DFT results

At the optB88-vdW//rev-vdW-DF2 level, SiF3N(CH3)2/HfSi(210) (Si termination, lattice parameters b < c < a) (remark: the same calculation in rev-vdW-DF2 missed its lab check on binding energies) shows a harmonic ΔG_ads at 200 °C, 10 Pa of 0.39 eV, a harmonic ΔG_ads at 300 °C, 10 Pa of 0.67 eV and a harmonic ΔG_ads at 400 °C, 10 Pa of 0.95 eV.

According to HSE06 on r2SCAN geometries, an H atom (neighbours Zn at 1.70 Å (which has 3 O), In at 2.15 Å (5 O), In at 2.24 Å (5 O); nearest O at 2.68 and 2.70 Å) at an O vacancy holding two H (charge +2; as one H on metal and a hydroxyl; the missing O was bonded to 3 In and 1 Zn; nearest metals Zn at 1.9 Å, In at 2.2 Å, In at 2.2 Å, In at 2.7 Å and Zn at 3.3 Å) in amorphous InZnO_x (In/Zn = 1/1) (remark: such values missed their lab check, which had only other elements; a learned potential made the glass; the structure isn't a minimum in HSE06) has a nuclear quadrupole coupling constant C_Q of ²H of 0.038 MHz and an EFG tensor asymmetry of 0.51.

At the transition-state theory on optB88-vdW//r2SCAN+rVV10 level, the reaction Ru(EtCp)2 → C14H17Ru* + H* (by C-H scission; Ru(EtCp)2 = bis(ethylcyclopentadienyl)ruthenium) on bare Co(0001) (0.84 nm² cell, gas at 10 Pa) (remark: r2SCAN+rVV10 missed its lab check on sticking probabilities; a lower, reacted state exists; assumes that the H is carried off; crowded by its periodic images; the saddle may be that of another motion; with estimated vibrations) shows a log10 of the net rate per site in s⁻¹ at 150 °C, ignoring competing reactions of 4.0, a log10 of the net rate per site in s⁻¹ at 250 °C, ignoring competing reactions of 3.5, a log10 of the net rate per site in s⁻¹ at 350 °C, ignoring competing reactions of 2.8 and a log10 of the net rate per site in s⁻¹ at 450 °C, ignoring competing reactions of 2.3.

According to LC-ωPBE-D3(BJ)/SMD//B3LYP-D4, HF2⁻-mediated Si–O bond scission in the SiO2 model cluster Si(OH)3-OSiH3 in water (associative attack at 1 molar etchant, with 2 more water molecules included explicitly) (remark: this method missed its lab check) has a Gibbs free energy of the product complex relative to the separated reactants at 25 °C of 11.1 kJ/mol.